indium monosulfide [P6_3/mmc], 2D form, 2 layers thick | PBE+D3(BJ) | ionization energy: 6.12 eV
α-quartz silica, (0001) slab, slab thickness = 7.3 Å | DFT-PBEsol | ionization energy: 8.51 eV; vs experiment: SiO2 (amorphous): ionisation energy 9.4 eV
In3Se2S [Cm], 2D form, 1 monolayer | PBE+D3(BJ) | ionization energy: 6.09 eV
wurtzite SiGe [P63mc], (11-20) surface, 3.9 Å film, hydrogen-capped | rev-vdW-DF2 | ionization energy: 5.67 eV
Ti2N2O [Cc], (0 1 0) slab, slab thickness = 7.7 Å | DFT (LDA) | ionization energy: 6.62 eV
lithium tetrachlorogallate [C2/m], 2D form, 2 layers thick | PBE+D3(BJ) | ionization energy: 7.78 eV
Ge3Si [P3m1], (11-20) slab, 4.0 Å film with H-terminated surfaces | optB88-vdW | ionization energy: 5.68 eV
rubidium hexafluoroantimonate [R-3], (11-20) slab, slab thickness = 11.6 Å | DFT (LDA) | ionization energy: 9.94 eV
NaAgH2F4 [C2/m], (0 1 0) slab, slab thickness = 7.0 Å | DFT-PBEsol | ionization energy: 5.90 eV
Sn4S3Se [Pm], 2D form, 2 layers thick | HSE06@PBE (remark: doubtful) | ionization energy: 4.39 eV
ST12 germanium, (0 0 1) slab, 3.6 Å film with H-terminated surfaces | HSE06@PBE | ionization energy: 6.21 eV
Ge2N2O [Cmc2_1], (1 1 0) slab, slab thickness = 14.8 Å | DFT-r2SCAN | ionization energy: 6.82 eV
Ge2TeSe [Pmc2_1], 2D form, 3 layers thick | vdW-DF-cx (remark: doubtful) | ionization energy: 4.17 eV
Sn3S2Se4, sheet | DFT-PBE | ionization energy: 6.14 eV
ZnS, (10-10) film, about 13 Å thick, with Se for the outermost S | HSE06@PBE | ionization energy: 6.25 eV
Sr2ZrTiO6 [I4/m], (100) surface, 8.5 Å film | vdW-DF-C09 | ionization energy: 5.87 eV
M'-type yttrium tantalate, (0 1 0) slab, slab thickness = 11.1 Å | DFT-PBEsol | ionization energy: 7.40 eV
InGaS2 [R3m], sheet, 3 layers | r2SCAN+D3(BJ) (remark: doubtful) | ionization energy: 5.48 eV
rutile magnesium fluoride [P4_2/mnm], (1 0 0) slab, slab thickness = 7.0 Å | HSE06@PBE | ionization energy: 11.32 eV
B4 magnesium oxide, (10-10) slab, slab thickness = 11.4 Å | DFT-PBEsol | ionization energy: 5.47 eV; vs experiment: MgO (Fm-3m): ionisation energy 6.7 eV (MIES)
TaVO5 [Pmn21], (100) surface, 5.6 Å film | revPBE | ionization energy: 6.01 eV
1T-tin diselenide [P-3m1], 2D form, 2 layers thick | HSEsol | ionization energy: 6.51 eV
Al3Ga5Te4Se2S2, 2D form | DFT-PBEsol (remark: doubtful) | ionization energy: 5.71 eV
W2SSe3 [C2/m], 2D form, 2 layers thick | DFT (LDA) | ionization energy: 5.52 eV